Computed values

formula  symmetry  case  theory  remark  result
MoSi2  I4/mmm, no. 139  freestanding (001) thin film (t = 1.17 nm), atomic layers: 9, termination: Si on Mo (both surfaces), as-cut outer layer spacing: 1.29 Å, adsorbate: H (ordered, top surface), coverage: 9.7 atoms/nm², temperature: 300 K, current direction: [010]  RPBE on rescaled r2SCAN geometries  not checked against measurements  Sharvin conductance per unit width with EF shifted by -0.2 eV 5.46 G₀/nm; Sharvin conductance per unit width with EF shifted by -0.1 eV 5.40 G₀/nm; Sharvin conductance per unit width with EF shifted by +0.1 eV 5.51 G₀/nm; Sharvin conductance per unit width with EF shifted by +0.2 eV 5.41 G₀/nm
the reaction CH3C(O)2CHC(CH3)O* + O* → CH3C(O)2CHC(CH2)O* + OH* on Mo(111)  -  -  r2SCAN+rVV10//rev-vdW-DF2  not checked against measurements  ΔEr (each adsorbed species calculated separately) 0.23 eV